Ru4Pt3 in I4/mmm by GGA-PBEsol => density of states within about 0.2 eV of the Fermi level 0.838 states/eV per atom, shear modulus (Hill average) 168.6 GPa, Young's modulus (Hill average) 429.2 GPa, elastic constant C11 623.3 GPa, elastic constant C12 113.9 GPa, elastic constant C13 216.7 GPa